Computed values

According to r2SCAN with HSE06 band edges, a S self-interstitial in InAgS2 (Pna21) has a zero phonon line (electron capture at charge +1) of 1.15 eV, a relaxation energy (electron capture at charge +1) of 0.38 eV, an emission peak if radiative (electron capture at charge +1) of 0.78 eV and an emission width at 300 K (electron capture at charge +1) of 0.34 eV.
According to HSE06, an Al dopant on a C site in rhombohedral B4C (site at 0 0 0, multiplicity 3, Wyckoff letter a) has a transition level above valence band (+1/0) of 0.91 eV, a transition level below conduction band (+1/0) of 1.62 eV, a transition level above valence band (0/-1) of 1.92 eV and a transition level below conduction band (0/-1) of 0.61 eV.
At the r2SCAN with HSE06 band edges level, an Al dopant on a Mg site in SnMgN2 (I-42d) shows a transition level above valence band (+1/0) of 2.15 eV and a transition level below conduction band (+1/0) of 0.03 eV.
According to r2SCAN with HSE06 band edges, a F dopant on an O site in Na8CsB21O36 (I-4) (Wyckoff site 8g, x = 0.1, y = 0.79, z = 0.96) has a transition level above valence band (+1/-1) of 4.93 eV and a transition level below conduction band (+1/-1) of 1.62 eV.